{"compound": "SiHCl₃* → SiHCl₂* + Cl* on Ru/Si-terminated RuSi(110) (CsCl-type) with 12.3 O per nm² already adsorbed", "system": "0.97 nm² of surface per periodic cell", "method": "harmonic transition-state theory on rev-vdW-DF2", "remark": "this method missed its lab check on clean surfaces' barriers; the surface itself rearranges; the layer rearranges into a lower form than its reference; the layer has a lower arrangement that the search missed; the barrier may be too high, as the path starts above the reactants' lowest state; counts from the reactant's rearranged layer; the top may be too high, as its layer is in a higher form than the reactant's; the search may have missed a lower arrangement of the layer; may include a further rebuilding of the surface", "log10 of the forward rate constant in s⁻¹ at 200 °C": -20.2, "log10 of the forward rate constant in s⁻¹ at 300 °C": -14.6, "log10 of the forward rate constant in s⁻¹ at 400 °C": -10.7}
{"compound": "the reaction Co(tmeda)Cl2* → Co(tmeda)Cl* + Cl* on Co/Si-terminated CoSi(100) precovered with 10.2 H per nm²", "system": "1.56 nm² cell, tmeda: tetramethylethylenediamine", "method": "harmonic transition-state theory on r2SCAN+rVV10//rev-vdW-DF2", "remark": "the same calculation in rev-vdW-DF2 missed its lab check on clean surfaces' barriers; the energy of spin polarization is rev-vdW-DF2's; the slab's lower magnetic state isn't used; may be too fast, as any rise to the separated fragments isn't counted; may be off by tenths of an eV, from the treatment of spin", "log10 of the forward rate constant in s⁻¹ at 200 °C": 12.0, "log10 of the forward rate constant in s⁻¹ at 300 °C": 12.4, "log10 of the forward rate constant in s⁻¹ at 400 °C": 12.7}
{"compound": "Al(C₂H₅)₃Cl* → Al(C₂H₅)₃* + Cl* on the Al-terminated D0₂₃ ZrAl₃(110) surface", "method": "harmonic transition-state theory on rev-vdW-DF2", "remark": "this method missed its lab check on barriers; only an estimate, as no saddle converged; further bonds break past the saddle", "log10 of the forward rate constant in s⁻¹ at 200 °C": 9.9, "log10 of the forward rate constant in s⁻¹ at 300 °C": 10.4, "log10 of the forward rate constant in s⁻¹ at 400 °C": 10.9, "base-10 logarithm of the per-site reverse rate constant in s⁻¹ at 300 °C and unit coverages": 7.1}
{"compound": "Ru(dmbd)(CO)₃* → Ru(CO)₃* + dmbd* on Ru(10-15) at 5.9 CO per nm² precoverage", "system": "1.69 nm² cell, dmbd: 2,3-dimethylbutadiene", "method": "harmonic transition-state theory on optB88-vdW//rev-vdW-DF2", "remark": "the same calculation in rev-vdW-DF2 missed its lab check on clean surfaces' barriers; no saddle was found on the path; may be too fast, as any rise to the separated fragments isn't counted", "log10 of the forward rate constant in s⁻¹ at 200 °C": 4.0, "log10 of the forward rate constant in s⁻¹ at 300 °C": 5.9, "log10 of the forward rate constant in s⁻¹ at 400 °C": 7.3}
{"compound": "the reaction CO* → C* + O* on Mo(110) precovered with 10.7 F per nm²", "system": "1.12 nm² cell", "method": "harmonic transition-state theory on r2SCAN+rVV10//rev-vdW-DF2", "remark": "the same calculation in rev-vdW-DF2 missed its lab check on clean surfaces' barriers; the layer rearranges into a higher form than its reference, and a lower one may exist; the layer has a lower arrangement that the search missed", "log10 of the forward rate constant in s⁻¹ at 200 °C": 0.8, "log10 of the forward rate constant in s⁻¹ at 300 °C": 2.7, "log10 of the forward rate constant in s⁻¹ at 400 °C": 4.0}
{"compound": "the reaction IrCp(CO)2* → Ir(CO)2* + (Cp)* on Ir(111) precovered with 7.4 O per nm²", "system": "1.61 nm² cell", "method": "harmonic transition-state theory on optB88-vdW//rev-vdW-DF2", "remark": "the same calculation in rev-vdW-DF2 missed its lab check on clean surfaces' barriers; the barrier may be far too high, as the path may not begin at the reactant's lowest pose; DFT didn't follow the whole path; may be too fast, as any rise to the separated fragments isn't counted", "log10 of the forward rate constant in s⁻¹ at 200 °C": -0.2, "log10 of the forward rate constant in s⁻¹ at 300 °C": 2.1, "log10 of the forward rate constant in s⁻¹ at 400 °C": 3.7, "log10 of the probability of reaction per impinging gas molecule at 300 °C, provided the layer does not block it": 0.0}
{"compound": "the reaction HCOOH* → HCO* + OH* on Rh(111) precovered with 1.3 acac per nm²", "system": "1.57 nm² cell, acac: acetylacetonate", "method": "harmonic transition-state theory on rev-vdW-DF2", "remark": "this method missed its lab check on clean surfaces' barriers; the barrier may be too high, as the path starts above the reactants' lowest state", "log10 of the forward rate constant in s⁻¹ at 200 °C": 6.3, "log10 of the forward rate constant in s⁻¹ at 300 °C": 7.3, "log10 of the forward rate constant in s⁻¹ at 400 °C": 8.1, "base-10 logarithm of the per-site reverse rate constant in s⁻¹ at 300 °C and unit coverages": 6.8}
{"compound": "*AlCl₂I → *AlCl₂ + *I on Ni₂Al₃(10-11) (Al-terminated)", "method": "harmonic transition-state theory on RPBE//rev-vdW-DF2", "log10 of the forward rate constant in s⁻¹ at 200 °C": 10.0, "log10 of the forward rate constant in s⁻¹ at 300 °C": 10.5, "log10 of the forward rate constant in s⁻¹ at 400 °C": 10.9, "base-10 logarithm of the per-site reverse rate constant in s⁻¹ at 300 °C and unit coverages": 8.9, "log10 of the reactive sticking coefficient at 300 °C": 0.0}
{"compound": "decomposition of chemisorbed or physisorbed CH₂CHCHCO to surface-bound CH₂CCHCO and H on Al/Ru-terminated RuAl(110)", "method": "harmonic transition-state theory on r2SCAN+rVV10//rev-vdW-DF2", "remark": "the same calculation in rev-vdW-DF2 missed its lab check on barriers; the slab's lower magnetic state isn't used", "log10 of the forward rate constant in s⁻¹ at 200 °C": 6.9, "log10 of the forward rate constant in s⁻¹ at 300 °C": 8.1, "log10 of the forward rate constant in s⁻¹ at 400 °C": 9.0, "base-10 logarithm of the per-site reverse rate constant in s⁻¹ at 300 °C and unit coverages": 5.2, "log10 of the reactive sticking coefficient at 300 °C": 0.0}
{"compound": "elementary step *CH₃N(CH₃)CH₂C(CH₃)O → *CH₃N(CH₃)CH₂C(CH₂)O + *H on the Ni/Si-terminated (010) facet of NiSi in the cell setting with b < a < c", "method": "harmonic transition-state theory on RPBE//rev-vdW-DF2", "log10 of the forward rate constant in s⁻¹ at 200 °C": -0.6, "log10 of the forward rate constant in s⁻¹ at 300 °C": 1.8, "log10 of the forward rate constant in s⁻¹ at 400 °C": 3.4, "base-10 logarithm of the per-site reverse rate constant in s⁻¹ at 300 °C and unit coverages": 6.7, "log10 of the reactive sticking coefficient at 300 °C": -9.4}
{"compound": "WF₆(ads) → WF₅(ads) + F(ads) on WSi₂(112) (tetragonal, Si termination, W precoverage 18.5 nm⁻²)", "system": "1.24 nm² of surface per periodic cell", "method": "harmonic transition-state theory on optB88-vdW//rev-vdW-DF2", "remark": "the same calculation in rev-vdW-DF2 missed its lab check on clean surfaces' barriers; an adsorbed state may be short-lived; it may split as it lands; the layer is metastable; only an estimate, as no saddle converged; may be too fast, as any rise to the separated fragments isn't counted", "log10 of the forward rate constant in s⁻¹ at 200 °C": 12.4, "log10 of the forward rate constant in s⁻¹ at 300 °C": 12.5, "log10 of the forward rate constant in s⁻¹ at 400 °C": 12.5}
{"compound": "reaction N2* → 2 N* on Al/Cu-terminated η2-CuAl(001) (axes b < c < a)", "method": "harmonic transition-state theory on RPBE//rev-vdW-DF2", "remark": "the reactant is unbound in this method, so this means little", "log10 of the forward rate constant in s⁻¹ at 200 °C": -10.4, "log10 of the forward rate constant in s⁻¹ at 300 °C": -6.6, "log10 of the forward rate constant in s⁻¹ at 400 °C": -4.0}
{"compound": "CH₃CC* dissociating to CH₂CC* + H* on Al/Cu-terminated θ-CuAl₂(101)", "method": "harmonic transition-state theory on optB88-vdW//rev-vdW-DF2", "remark": "the same calculation in rev-vdW-DF2 missed its lab check on barriers", "log10 of the forward rate constant in s⁻¹ at 200 °C": 0.8, "log10 of the forward rate constant in s⁻¹ at 300 °C": 2.8, "log10 of the forward rate constant in s⁻¹ at 400 °C": 4.3, "base-10 logarithm of the per-site reverse rate constant in s⁻¹ at 300 °C and unit coverages": 3.6}
{"compound": "MoF₆(ads) → MoF₅(ads) + F(ads) on MoSi₂(112) (tetragonal, Si termination, I precoverage 4.8 nm⁻²)", "system": "1.24 nm² of surface per periodic cell", "method": "harmonic transition-state theory on r2SCAN+rVV10//rev-vdW-DF2", "remark": "the same calculation in rev-vdW-DF2 missed its lab check on clean surfaces' barriers; the surface itself rearranges; the layer rearranges into a higher form than its reference, and a lower one may exist; a ligand has nearly left the adsorbed molecule; may be too fast, as any rise to the separated fragments isn't counted", "log10 of the forward rate constant in s⁻¹ at 200 °C": 9.8, "log10 of the forward rate constant in s⁻¹ at 300 °C": 10.3, "log10 of the forward rate constant in s⁻¹ at 400 °C": 10.7}
{"compound": "the reaction SiH3CH3* → CH3* + SiH3* on Si-terminated NiSi2(111) precovered with 1.7 PF3 per nm²", "system": "1.15 nm² cell", "method": "harmonic transition-state theory on r2SCAN+rVV10//rev-vdW-DF2", "remark": "the same calculation in rev-vdW-DF2 missed its lab check on clean surfaces' barriers", "log10 of the forward rate constant in s⁻¹ at 200 °C": -5.6, "log10 of the forward rate constant in s⁻¹ at 300 °C": -2.7, "log10 of the forward rate constant in s⁻¹ at 400 °C": -0.7, "log10 of the probability of reaction per impinging gas molecule at 300 °C, provided the layer does not block it": -14.8}
{"compound": "the reaction Al(CH3)2Cl* → Al(CH3)2* + Cl* on Al/Ni-terminated NiAl(110) precovered with 2.4 dmap per nm²", "system": "1.64 nm² cell, dmap: 1-dimethylamino-2-propoxide", "method": "harmonic transition-state theory on optB88-vdW//rev-vdW-DF2", "remark": "the same calculation in rev-vdW-DF2 missed its lab check on clean surfaces' barriers; the layer has a lower arrangement that the search missed; may be too fast, as any rise to the separated fragments isn't counted", "log10 of the forward rate constant in s⁻¹ at 200 °C": 9.8, "log10 of the forward rate constant in s⁻¹ at 300 °C": 10.3, "log10 of the forward rate constant in s⁻¹ at 400 °C": 10.7}
{"compound": "the reaction Hf(NH3)Cp2Cl* → Hf(NH2)Cp2Cl* + H* on Hf/N-terminated HfN(100)", "method": "harmonic transition-state theory on optB88-vdW//rev-vdW-DF2", "remark": "the same calculation in rev-vdW-DF2 missed its lab check on barriers", "log10 of the forward rate constant in s⁻¹ at 200 °C": 4.8, "log10 of the forward rate constant in s⁻¹ at 300 °C": 6.3, "log10 of the forward rate constant in s⁻¹ at 400 °C": 7.3, "base-10 logarithm of the per-site reverse rate constant in s⁻¹ at 300 °C and unit coverages": -17.1}
{"compound": "Cl loss from Si₂Cl₆* to give SiCl₂SiCl₃* and Cl* on the Si-terminated (10-12) facet of TaSi₂ already carrying 15.7 F adatoms per nm²", "system": "1.53 nm² of surface per periodic cell", "method": "harmonic transition-state theory on rev-vdW-DF2", "remark": "this method missed its lab check on clean surfaces' barriers; the surface itself rearranges; the layer rearranges into a lower form than its reference; the layer has a lower arrangement that the search missed; the barrier may be far too high, as the path may not begin at the reactant's lowest pose; counts from the reactant's rearranged layer; the top may be too high, as its layer is in a higher form than the reactant's; the search may have missed a lower arrangement of the layer; may include a further rebuilding of the surface; no saddle was found on the path; may be too fast, as any rise to the separated fragments isn't counted", "log10 of the forward rate constant in s⁻¹ at 200 °C": -11.8, "log10 of the forward rate constant in s⁻¹ at 300 °C": -7.3, "log10 of the forward rate constant in s⁻¹ at 400 °C": -4.1}
{"compound": "reaction Mo((CH3)3CN)2(NH2)* → Mo((CH3)3CN)(NH2)* + (CH3)3CN* on Mo/N-terminated β-Mo2N(001)", "method": "harmonic transition-state theory on rev-vdW-DF2", "remark": "this method missed its lab check on barriers; the program warned about an electronic state; only an estimate, as no saddle converged", "log10 of the forward rate constant in s⁻¹ at 200 °C": 3.9, "log10 of the forward rate constant in s⁻¹ at 300 °C": 5.6, "log10 of the forward rate constant in s⁻¹ at 400 °C": 6.7, "base-10 logarithm of the per-site reverse rate constant in s⁻¹ at 300 °C and unit coverages": 3.4}
{"compound": "Co(CO)₄* ⟶ Co(CO)₃* + CO* on Al/Co-terminated CoAl(110) with a CH₃CH(CH₂)CH₃ areal density of 2.2 per nm²", "system": "0.91 nm² of surface per periodic cell", "method": "harmonic transition-state theory on optB88-vdW//rev-vdW-DF2", "remark": "the same calculation in rev-vdW-DF2 missed its lab check on clean surfaces' barriers; it may split as it lands; may be too fast, as any rise to the separated fragments isn't counted", "log10 of the forward rate constant in s⁻¹ at 200 °C": 12.3, "log10 of the forward rate constant in s⁻¹ at 300 °C": 12.4, "log10 of the forward rate constant in s⁻¹ at 400 °C": 12.4}
{"compound": "the reaction SiCl2I* → SiCl2* + I* on Si-terminated Mo5Si3(110)", "method": "harmonic transition-state theory on optB88-vdW//rev-vdW-DF2", "remark": "the same calculation in rev-vdW-DF2 missed its lab check on barriers; the saddle is mainly another motion than the bond's breaking", "log10 of the forward rate constant in s⁻¹ at 200 °C": 11.4, "log10 of the forward rate constant in s⁻¹ at 300 °C": 11.6, "log10 of the forward rate constant in s⁻¹ at 400 °C": 11.8, "base-10 logarithm of the per-site reverse rate constant in s⁻¹ at 300 °C and unit coverages": 0.9}
{"compound": "the reaction SiH3Cl* → SiH3* + Cl* on Si-terminated CoSi2(111) precovered with 3.4 acac per nm²", "system": "1.49 nm² cell, acac: acetylacetonate", "method": "harmonic transition-state theory on optB88-vdW//rev-vdW-DF2", "remark": "the same calculation in rev-vdW-DF2 missed its lab check on clean surfaces' barriers; the layer has a lower arrangement that the search missed; the surface itself rearranges; the layer rearranges into a higher form than its reference, and a lower one may exist; only an estimate, as no saddle converged", "log10 of the forward rate constant in s⁻¹ at 200 °C": 4.4, "log10 of the forward rate constant in s⁻¹ at 300 °C": 5.5, "log10 of the forward rate constant in s⁻¹ at 400 °C": 6.2, "log10 of the probability of reaction per impinging gas molecule at 300 °C, provided the layer does not block it": -7.0}